First-principles data

formula	space group	case	method	result
ordered Hg₀.₅Zn₀.₅S	Pmc2₁, no. 26	(010) surface plane, terminated by HgS over Zn	r2SCAN	displacement of surface sulfur atoms away from the middle of the slab 0.17 Å; displacement of surface mercury atoms away from the middle of the slab -0.55 Å
GaLiAs₂O₇	C2, no. 5	(001) surface plane, terminated by half a plane of LiGa over O	r2SCAN	displacement of surface lithium atoms away from the middle of the slab -0.71 Å; displacement of surface gallium atoms away from the middle of the slab -1.74 Å
LiSbF6	R-3	(01-12) surface, ending in F over 2 F	r2SCAN	displacement of surface fluorine atoms away from the middle of the slab 0.09 Å
C₈H₈CoN₄O₂S₂	P2₁/c, no. 14	(010) surface plane, terminated by H over H and C	r2SCAN+rVV10	displacement of surface hydrogen atoms away from the middle of the slab 0.01 Å
Pt₄BaAs₆	C2/c, no. 15	(110) surface plane, terminated by half a plane of Pt over Pt	r2SCAN	displacement of surface platinum atoms away from the middle of the slab -0.39 Å
Zn₂Mg₃La	C2/m, no. 12	(311) surface plane, terminated by Zn over Zn and La₂Mg₆	r2SCAN	displacement of surface zinc atoms away from the middle of the slab -0.33 Å
lead polonide	Fm3̄m, no. 225	(111) surface plane, terminated by half a plane of Pb over Po	r2SCAN+rVV10	displacement of surface lead atoms away from the middle of the slab -0.45 Å
NiAs-type iron monoantimonide	P6₃/mmc, no. 194	(0001) surface plane, terminated by half a plane of Fe over Sb	r2SCAN	displacement of surface iron atoms away from the middle of the slab -0.18 Å
InAg₂SbS₄	Pmn2₁, no. 31	(100) surface plane, terminated by Ag over S	r2SCAN+rVV10	displacement of surface silver atoms away from the middle of the slab -1.06 Å
silver diphosphide	P2₁/c, no. 14	(101̄) surface plane, terminated by Ag over P	r2SCAN	displacement of surface silver atoms away from the middle of the slab -0.71 Å
SrAl2S4	Cccm	(023) surface, ending in AlS over S	r2SCAN	displacement of surface aluminum atoms away from the middle of the slab -1.13 Å; displacement of surface sulfur atoms away from the middle of the slab 0.05 Å
BaGeAs₂O₈	C2/m, no. 12	(100) surface plane, terminated by O over O and As	r2SCAN	displacement of surface oxygen atoms away from the middle of the slab 0.26 Å